Calculated properties

We ran r²SCAN's bands fitted to HSE06's (with spin-orbit coupling) on orthorhombic MgGeN2 in Pna21, No. 33 and found that its HSE06+SOC band gap of the bands used is 4.18 eV.
When V4MnNiO12 in C2, No. 5 is calculated with r²SCAN+U, the maximum on-site magnetic moment is 4.08 μB, the magnetization is 0.33 T and the energetic preference for ferromagnetism over the lowest-lying alternative ordering is 1 meV per magnetic atom.
When Ag2CdSiTe4 in I-42m is calculated with Boltzmann equation in r²SCAN+rVV10, the coherence fraction κC/(κP + κC) at 300 K in vdW-corrected r2SCAN is 13.47 %, the max-to-min anisotropy ratio of the phonon thermal conductivity at 300 K from r²SCAN BTE calculations is 1.28, the lattice thermal conductivity along the least conductive direction at 300 K (BTE, r2SCAN) is 0.63 W m⁻¹ K⁻¹, the mean relative phonon linewidth at 300 K (dispersion-corrected r2SCAN) is 5.4 % and the orientation-averaged phonon thermal conductivity at 300 K from r²SCAN Boltzmann transport calculations is 0.75 W m⁻¹ K⁻¹.
When Th3CsTe6 in P-31m, No. 162 is calculated with r²SCAN+rVV10, the V/N is 48.7 Å³/atom.
When a defect chalcopyrite In2CdTe4(102) slab is calculated with r²SCAN+rVV10, the surface energy is 0.49 J/m².
We ran the Bethe-Salpeter equation for an X-ray absorption spectrum (on r²SCAN's bands) on VInO4 in Cmcm, No. 63 (remark: at one of O's 2 sites) and found that its BSE absorption cross-section at the first O K-edge peak is 2.61 Mb.
We ran r2SCAN on Ta3Zr5Ba3LiO21 in Cmc21, No. 36 and found that its V/N is 14.1 Å³/atom.
We ran r2SCAN on a Be2MgAs2(0001) slab in P-3m1, No. 164 and found that its surface energy is 0.47 J/m².
When Ir2MnHf3 in Cmmm, No. 65 is calculated with r2SCAN, the compression modulus is 208 GPa.
We ran r²SCAN+rVV10 on MgGa2SiN4 in I-42m and found that its mass per unit volume is 4.72 g/cm^3, its signed distance to the hull of all other phases (positive above) is 28 meV/atom and its cohesive energy is 5.01 eV atom⁻¹.
We ran r²SCAN+U on Rh2MgGe2O8 in Imm2, No. 44 and found that its elastic shear modulus is 75 GPa and its Young modulus is 194 GPa.
When Mg4Nb2O9 in P-3c1 is calculated with a learned potential, Reuss's bound at 300 K, on a structure that the potential relaxed and DFT didn't, the bulk modulus in the Reuss approximation at 300 K computed with a machine-learned force field is 155.5 GPa.